Simulation summary

Within r2SCAN meta-GGA, a Ga atom (bonded to 5 O; to 4 O without the defect; 2.57 Å from the defect) at interstitial H (charge -1; as a hydroxyl; nearest metals In at 2.5 Å, Zn at 2.6 Å, Ga at 2.6 Å, In at 2.6 Å and In at 3.0 Å) in amorphous indium gallium zinc oxide with an atomic ratio of In:Ga:Zn = 2:1:1 (remark: not checked against measurements; a learned potential made the glass; it may ionize in a larger cell; metals trap two of the electrons, and in HSE06 such forms are almost never as stable as charge +1; includes a lasting rearrangement of the glass; without the cell's charged background, about 0.2 eV higher per unit of positive charge; with the core hole its sign may differ) is found to have an initial-state Ga 1s binding energy relative to the average for gallium in the defect-free film of -0.27 eV and a defect-induced initial-state shift in the Ga 1s binding energy of the same atom of -0.24 eV.